Calculated properties

## LiBaInCl6 [P312]
PET-MAD-S 1.6 (machine-learned potential) results
elastic constant C44: 16.34 GPa
Poisson's ratio (Hill average): 0.322
longitudinal speed of sound in a polycrystal: 3.707 km/s
transverse speed of sound in a polycrystal: 1.901 km/s
elastic Debye temperature: 208.9 K

## CsNaHgTe2 [I-4m2]
SevenNet-l3i5 (machine-learned potential) results
elastic constant C44: 4.15 GPa
Poisson's ratio (Hill average): 0.331
longitudinal speed of sound in a polycrystal: 2.098 km/s
transverse speed of sound in a polycrystal: 1.054 km/s
elastic Debye temperature: 104.9 K

## Ag3Cu7 [Pmmm]
PET-OMAD-S (machine-learned potential) results
elastic constant C44: 76.73 GPa
Poisson's ratio (Hill average): 0.379
longitudinal speed of sound in a polycrystal: 4.348 km/s
transverse speed of sound in a polycrystal: 1.917 km/s
elastic Debye temperature: 274.4 K

## Mg6SSe5 [P31m]
SevenNet-0 (machine-learned potential) results
elastic constant C44: 16.07 GPa
highest zone-centre vibration of the computed cell: 297.0 cm⁻¹
Poisson's ratio (Hill average): 0.333
longitudinal speed of sound in a polycrystal: 4.831 km/s
transverse speed of sound in a polycrystal: 2.420 km/s
elastic Debye temperature: 271.6 K

## YPdSn [P-62m]
PET-OMAD-S (machine-learned potential) results
elastic constant C44: 55.74 GPa
Poisson's ratio (Hill average): 0.325

## Mo2IrCo [P4/mmm]
PET-OMat-S (machine-learned potential) results
elastic constant C44: 178.0 GPa
Poisson's ratio (Hill average): 0.287
longitudinal speed of sound in a polycrystal: 5.885 km/s
transverse speed of sound in a polycrystal: 3.218 km/s
elastic Debye temperature: 443.4 K

## RaCd2As2 [P-3m1]
PBEsol results
elastic constant C44: 22.10 GPa
Poisson's ratio (Hill average): 0.275
longitudinal speed of sound in a polycrystal: 3.449 km/s
transverse speed of sound in a polycrystal: 1.921 km/s
elastic Debye temperature: 210.2 K

## Mn7As4 [P-6m2]
PET-OMat-S (machine-learned potential) results
elastic constant C44: 41.93 GPa
highest zone-centre vibration of the computed cell: 319.1 cm⁻¹
Poisson's ratio (Hill average): 0.335
longitudinal speed of sound in a polycrystal: 4.651 km/s
transverse speed of sound in a polycrystal: 2.317 km/s
elastic Debye temperature: 321.1 K

## In2Al3P3Sb2 [R3m]
PBEsol results
elastic constant C44: 26.13 GPa
Poisson's ratio (Hill average): 0.295
Vickers hardness (empirical estimate): 4.291 GPa
longitudinal speed of sound in a polycrystal: 4.835 km/s
transverse speed of sound in a polycrystal: 2.606 km/s
elastic Debye temperature: 293.6 K

## Fe3As [P6_3/mmc]
MACE-MPA-0 (machine-learned potential) results
elastic constant C44: 8.48 GPa
Poisson's ratio (Hill average): 0.411
longitudinal speed of sound in a polycrystal: 4.142 km/s
transverse speed of sound in a polycrystal: 1.610 km/s
elastic Debye temperature: 239.3 K

## Zr4CoPt [I422]
PET-OMat-S (machine-learned potential) results
elastic constant C44: 28.57 GPa
Poisson's ratio (Hill average): 0.430
longitudinal speed of sound in a polycrystal: 4.114 km/s
transverse speed of sound in a polycrystal: 1.443 km/s
elastic Debye temperature: 181.5 K

## PtNiAl3 [P3m1]
PET-OMat-S (machine-learned potential) results
elastic constant C44: 78.97 GPa
Poisson's ratio (Hill average): 0.269
longitudinal speed of sound in a polycrystal: 5.726 km/s
transverse speed of sound in a polycrystal: 3.217 km/s
elastic Debye temperature: 431.2 K